{"compound": "Cu3Au-type InZr3(111) surface", "system": "terminated by InZr3 over InZr3", "method": "DFT-r2SCAN", "directionally averaged tensile surface stress [N/m]": 1.2}
{"compound": "Rh2MnZr(001) surface", "space_group": "#123", "system": "terminated by a half-occupied layer of Rh over ZrMn", "method": "DFT-r2SCAN", "directionally averaged tensile surface stress [N/m]": 0.0}
{"compound": "Pb2Ag5O6(0001) surface", "space_group": "#162", "system": "terminated by a half-occupied layer of Pb over 3 O", "method": "DFT-r2SCAN", "directionally averaged tensile surface stress [N/m]": 1.0}
{"compound": "Pd2TbSi2(103) surface", "space_group": "#139", "system": "terminated by Pd over Si", "method": "DFT-r2SCAN", "directionally averaged tensile surface stress [N/m]": 1.1}
{"compound": "Sr2AgAuO4", "space_group": "C2/m", "system": "(010) surface, ending in half a plane of Sr over O", "method": "DFT-r2SCAN", "directionally averaged tensile surface stress [N/m]": -0.1}
{"compound": "AgP2", "space_group": "P21/c", "system": "(10-1) surface, ending in Ag over P", "method": "DFT-r2SCAN", "directionally averaged tensile surface stress [N/m]": 1.3}
{"compound": "Rh2CrTe4(001) surface", "space_group": "#12", "system": "terminated by Te over Rh", "method": "DFT-r2SCAN", "directionally averaged tensile surface stress [N/m]": 1.1}
{"compound": "In2Y6N(110) surface", "space_group": "#225", "system": "terminated by a half-occupied layer of Y over a half-occupied layer of Y and Y2In2N", "method": "DFT-r2SCAN", "directionally averaged tensile surface stress [N/m]": 1.6}
{"compound": "BaNi2Ge2", "space_group": "Pnma", "system": "(010) surface, ending in half a plane of Ba over Ge", "method": "DFT-r2SCAN", "directionally averaged tensile surface stress [N/m]": 0.6}
{"compound": "MgHfPt6", "space_group": "P4/mmm", "system": "(112) surface, ending in MgHfPt6 over MgHfPt6", "method": "DFT-r2SCAN", "directionally averaged tensile surface stress [N/m]": 2.7}
{"compound": "PdPu(100) surface", "space_group": "#62", "system": "terminated by Pd over Pu", "method": "DFT-r2SCAN", "directionally averaged tensile surface stress [N/m]": 0.4}
{"compound": "Pd3B(0001) surface", "space_group": "#182", "system": "terminated by a half-occupied layer of B over 3 Pd", "method": "DFT-r2SCAN", "directionally averaged tensile surface stress [N/m]": 1.0}
{"compound": "ZrTi2N", "space_group": "Cmmm", "system": "(010) surface, ending in Ti over ZrN", "method": "DFT-r2SCAN", "directionally averaged tensile surface stress [N/m]": 0.6}
{"compound": "MoSi2", "space_group": "Pnma", "system": "(102) surface, ending in Si over 2 Si", "method": "DFT-r2SCAN", "directionally averaged tensile surface stress [N/m]": 1.9}
{"compound": "YbSe2(100) surface", "space_group": "#129", "system": "terminated by a half-occupied layer of YbSe2 over YbSe2", "method": "DFT-r2SCAN", "directionally averaged tensile surface stress [N/m]": 1.0}
{"compound": "TmAu2", "space_group": "I4/mmm", "system": "(001) surface, ending in Au over Tm", "method": "DFT-r2SCAN", "directionally averaged tensile surface stress [N/m]": 1.5}